Calculated properties

Task: estimate the DFT-HSE06 result for a zinc monovacancy in Zn3O9S2 (No. 11) (Wyckoff position 2e at (0.37, 0.25, 0.26)).
Answer: (0/-) level relative to the valence band maximum 0.59 eV, (0/-) level's depth below the conduction band minimum 5.03 eV, (-/2-) level relative to the valence band maximum 1.64 eV and (-/2-) level's depth below the conduction band minimum 3.98 eV